[DFT (LDA)] wurtzite-type ZnO containing Zr at 2.08% of cation sites and charge-balancing cation vacancies at 2.08% of cation sites, stress-free, one Zn46ZrO48 SQS, homogeneous ferroelectric reversal along the path through the layered-hexagonal nonpolar reference (remark: the same calculation in r2SCAN+rVV10 missed its lab check; real films switch at far lower fields): intrinsic coercive field for forward switching, from the steepest slope of the energy path = 15.9 MV/cm, E_c (intrinsic, max. path slope, backward) = 16.7 MV/cm